Simulation summary

B1 HfN(001) surface, 9.1 Å thick layer; GGA-PBEsol; work function Φ 2.31 eV; vs observed: HfN (Fm-3m): work function 3.7 eV
HfZr3 [P63/mmc], (0001) surface, 10.2 Å film; GGA-PBE; work function Φ 3.65 eV
CrMo₂(110) surface [#139], 10.9 Å thick layer; rVV10 (remark: doubtful); work function Φ 4.79 eV
VNiSi [F-43m], (110) surface, 3.9 Å film; r²SCAN; work function Φ 4.52 eV
FeB-type NiY(001) surface, 10.8 Å thick layer; GGA-PBEsol; work function Φ 3.17 eV
ordered Ta₀.₅Nb₀.₅C(112̄0) surface [#166], 4.7 Å thick layer; LDA; work function Φ 4.39 eV
BeSiZr(112̄0) surface [#194], 3.7 Å thick layer; GGA-PBEsol; work function Φ 4.26 eV
As₂MnNb(112̄0) surface [#164], 3.4 Å thick layer; GGA-PBEsol; work function Φ 5.00 eV